Crystal & System & Theory & Remark & Result \\
\hline
zincite (ZnO) & complex formed by a substitutional Ag impurity at the Zn site and a substitutional Ga impurity at the Zn site, charge state +1, total spin 1/2, approximate point group C1 & DD-PBE0 on HSE06 geometries & - & integrated spin density summed over all Ag sites 0.44 electrons; integrated spin density summed over all Ga sites 0.00 electrons; integrated spin density summed over all O sites 0.55 electrons; integrated spin density summed over all Zn sites 0.02 electrons \\
amorphous oxide of In and Ga in the atomic ratio 2:1 & O atom (bonded to 4 In; 2.88 Å from the defect) at an O vacancy holding one H (charge +1; as H on metal; the missing O was bonded to 4 In; nearest metals In at 2.0 Å, In at 2.3 Å, In at 2.4 Å, In at 2.5 Å and In at 3.3 Å) & HSE06 on r²SCAN geometries & such values missed their lab check; a learned potential made the glass; includes a lasting rearrangement of the glass & ¹⁷O quadrupole coupling C_Q (eQV_zz/h) -1.44 MHz \\